excess Ru atom in non-crystalline ZrSiO4, total charge +4, EF halfway between the band edges, sample mean over cells with the metal at each cell's lowest-energy site
functional: DD-PBE0 on r²SCAN geometries
remark: not checked against measurements; a learned potential made the glass
solution energy relative to an isolated Ru atom: -1.61 eV

titanium carbide (Fm-3m, #225), Ar bound to the Ti vacancy, Ar at Ti vacancy, 5 Ti and 9 C neighbours, host C displaced off lattice sites, vacancy formation included, Ar gas and elemental Ti references
functional: r²SCAN+rVV10 on rescaled r²SCAN geometries
remark: not checked against measurements
solution energy E_sol excluding zero-point energy: 11.20 eV
solution energy E_sol with r²SCAN ZPE: 11.25 eV

niobium disilicide (P6_222, #180), point defect Hf_Si, rich limits from the elemental reference phases or the onset of spontaneous vacancy formation, neglecting secondary compound phases
functional: PBEsol on r²SCAN geometries
remark: not checked against measurements
heat of solution of bulk hafnium at the Nb-rich limit: 0.88 eV
heat of solution of bulk hafnium at the Si-rich limit: 1.87 eV

excess Rh atom in non-crystalline As2Se3, total charge +2, EF halfway between the band edges, sample mean over cells with the metal at each cell's lowest-energy site
functional: HSE06 on r²SCAN geometries
remark: not checked against measurements; a learned potential made the glass; the guest binds to a flaw of the glass in some cells; charge or spin leaves the guest in some cells
solution energy relative to an isolated Rh atom: -4.35 eV

excess Mo atom in non-crystalline Ge2As3Se5, total charge +4, EF halfway between the band edges, sample mean over cells with the metal at each cell's lowest-energy site
functional: DD-PBE0 on r²SCAN geometries
remark: not checked against measurements; a learned potential made the glass; charge or spin leaves the guest in some cells; an electronic state is unsure; the guest binds to a flaw of the glass in some cells
solution energy relative to an isolated Mo atom: -2.36 eV

titanium monosilicide (Pnma, #62), point defect Pd_Si
functional: optB86b-vdW on r²SCAN geometries
remark: not checked against measurements
dissolution energy of Pd with elemental bulk Pd and Si as reference states: 1.15 eV

Ti2AlC (P63/mmc), interstitial Cl, most stable site, Cl next to 2 Ti and 3 Al, Cl taken from Cl2 gas
functional: r2SCAN
remark: not checked against measurements
solution energy E_sol excluding zero-point energy: 0.71 eV
heat of solution with zero-point correction: 0.75 eV

molybdenum phosphide (P-6m2, #187), point defect Sn_Mo
functional: optB86b-vdW on r²SCAN geometries
remark: not checked against measurements
dissolution energy of Sn with elemental bulk Sn and Mo as reference states: 4.86 eV

tantalum nitride (P-62m, #189), point defect He_i, lowest-energy site, relative to He gas
functional: r²SCAN+rVV10 on rescaled r²SCAN geometries
remark: not checked against measurements
solution energy E_sol excluding zero-point energy: 4.94 eV
solution energy E_sol with r²SCAN ZPE: 5.03 eV

RuTi (Pm-3m), Li on Ru's site
functional: PBEsol on r²SCAN geometries
remark: not checked against measurements
dissolution energy of Li with elemental bulk Li and Ru as reference states: 1.87 eV

an extra Ir atom in amorphous SiOCN with 11% H, charge +2, Fermi level at mid-gap, mean over cells' lowest sites
functional: PBEsol on r²SCAN geometries
remark: not checked against measurements; the glass is a bond-switching model
solution energy relative to bulk Ir: 6.29 eV
solution energy relative to an isolated Ir atom: -2.09 eV

IrSi (Pnma), Bi on Si's site
functional: PBEsol on r²SCAN geometries
remark: not checked against measurements
dissolution energy of Bi with elemental bulk Bi and Si as reference states: 2.91 eV

OsAl (Pm-3m), Si on Os's site
functional: PBEsol on r²SCAN geometries
remark: not checked against measurements
dissolution energy of Si with elemental bulk Si and Os as reference states: 0.52 eV

ruthenium aluminide (Pm-3m, #221), point defect Re_Ru, rich limits from the elemental reference phases or the onset of spontaneous vacancy formation, neglecting secondary compound phases
functional: r2SCAN
remark: not checked against measurements
heat of solution of bulk rhenium at the Ru-rich limit: 1.24 eV
heat of solution of bulk rhenium at the Al-rich limit: -0.19 eV

tantalum hemicarbide (P-3m1, #164), point defect Ge_C
functional: RPBE on r²SCAN geometries
remark: not checked against measurements
solution energy of Ge relative to bulk Ge and diamond: 4.99 eV

iridium oxide (P4_2/mnm, #136), point defect Be_O, rich limits from the elemental reference phases or the onset of spontaneous vacancy formation, neglecting secondary compound phases
functional: RPBE on r²SCAN geometries
remark: not checked against measurements
heat of solution of bulk beryllium at the Ir-rich limit: 0.51 eV
heat of solution of bulk beryllium at the O-rich limit: 1.43 eV

excess Ag atom in non-crystalline W39Si23N38, starting positions at the largest voids, after relaxation, mean over sites
functional: PBEsol on r²SCAN geometries
remark: not checked against measurements; a learned potential made the glass; an estimate, as the glass settled further at some sites
solution energy relative to bulk Ag: 0.68 eV

zirconium disilicide (Cmcm, #63), point defect Os_Zr
functional: optB86b-vdW on r²SCAN geometries
remark: not checked against measurements
dissolution energy of Os with elemental bulk Os and Zr as reference states: 3.39 eV

an extra Au atom in amorphous Si3N4, charge +1, Fermi level at mid-gap, mean over cells' lowest sites
functional: DD-PBE0 on r²SCAN geometries
remark: not checked against measurements; a learned potential made the glass; the guest binds to a flaw of the glass in some cells; the glass settled further in some cells
solution energy relative to an isolated Au atom: -0.81 eV

ruthenium monosilicide (Pm-3m, #221), point defect Cd_i
functional: r2SCAN
remark: not checked against measurements; it pushes an atom of Si off its site
solution energy of Cd relative to bulk Cd: 8.13 eV

Ti2CN (I4_1/amd, #141), Cl bound to the N vacancy, Cl adjacent to 6 Ti, 8 C, 4 N (vacancy creation included, Cl2(g) reservoir, removed N to the pure element)
functional: PBEsol on rescaled r²SCAN geometries
remark: not checked against measurements
solution energy E_sol excluding zero-point energy: 3.33 eV
solution energy E_sol with r²SCAN ZPE: 3.38 eV

dimolybdenum carbide (Pbcn, #60), point defect In_i
functional: optB86b-vdW on r²SCAN geometries
remark: not checked against measurements
solution energy of In relative to bulk In: 7.59 eV

palladium silicide (P-62m, #189), point defect Cl_i, ground-state interstitial configuration, 9 Pd + 2 Si nearest neighbours of Cl, Si host atoms displaced from ideal positions, μ_Cl from Cl2 gas
functional: r2SCAN
remark: not checked against measurements
solution energy E_sol excluding zero-point energy: 2.14 eV
heat of solution with zero-point correction: 2.16 eV

Al3Ni2 (P-3m1, #164), Cl bound to the Al vacancy, of the inequivalent Al sites the lowest, Cl surrounded by 3 Al and 1 Ni, displaced host Ni, vacancy formation counted, Cl2 gas as Cl reference, pure aluminum as reference for the removed Al
functional: PBEsol on rescaled r²SCAN geometries
remark: not checked against measurements
solution energy E_sol excluding zero-point energy: 2.40 eV
solution energy E_sol with r²SCAN ZPE: 2.42 eV